Computed values

| Compound | Space group | Case | Method | Remark | Result |
|---|---|---|---|---|---|
| wurtzite ZnO | P63mc | Ag on Zn's site, charge 0, spin 1/2, about C3v symmetry, nucleus: Zn with 4 O at 1.96 to 2.00 Å, 3.26 Å from the atom with the most spin, mean of 3 alike | PBEsol on HSE06 geometries | - | quadrupole coupling constant of ⁶⁷Zn 7.47 MHz; net spin within the atom's Voronoi cell 0.006 electrons |
| IGZO | P2/m | N_{O}, Ga and Zn ordered in rows, charge 0, spin 1/2, on the O site with 2 Ga and 2 Zn at a mean 2.03 Å, about Cs symmetry, nucleus: Zn with 4 O at 1.95 to 1.99 Å, 2.5 Å from the atom with the most spin | r2SCAN on HSE06 geometries | - | quadrupole coupling constant of ⁶⁷Zn -6.07 MHz; net spin within the atom's Voronoi cell 0.022 electrons |
| diamond cubic Si | Fd-3m | Zn on Si's site next to Zn on Si's site, charge +1, spin 1/2, about C2h symmetry, nucleus: Zn with 3 Si at 2.37 to 2.41 Å and 1 Zn at 2.77 Å, part of the defect, 2.37 Å from the atom with the most spin, mean of 2 alike | hybrid DFT (HSE06) | probably depends on the cell's size; sensitive to the k-mesh | quadrupole coupling constant of ⁶⁷Zn 48.8 MHz; quadrupolar asymmetry parameter η_Q 0.33; net spin within the atom's Voronoi cell 0.056 electrons; integrated s spin density inside the atomic PAW sphere -0.003 electrons; atomic p spin population ρ_p (PAW sphere) 0.033 electrons; d contribution to the site's PAW-sphere spin magnetisation 0.005 electrons |